{"formula": "ZrNb3Ru", "sg": "R3m", "xc": "MS-PBEl", "remark": "doubtful: it includes the strain energy of another functional's geometry", "enthalpy of mixing ΔH_mix from the R-3m end members Zr4Ru and Nb4Ru [meV/atom]": 76.91}
{"formula": "CsTl3K4S4", "sg": "Pm", "xc": "DFT-r2SCAN", "formation energy per atom [eV atom⁻¹]": -0.95}